Within r2SCAN+rVV10 on r2SCAN geometries, the recoil ejection of SiF3 from the surface of Si(100)-(2×1), with one H on each dimer atom, then modified (added HF: 2.5 per nm²) (kick along the outward normal to the group SiF3 as a whole, which has 1 Si-Si bond to the surface and whose Si lies 0.93 Å below the highest atom, 1.18 nm² cell at 0 K) (remark: the same calculation in r2SCAN missed its lab check on differences between elements' cohesive energies) is found to have a frozen-geometry removal energy E_rem of neutral SiF3 of 3.12 eV.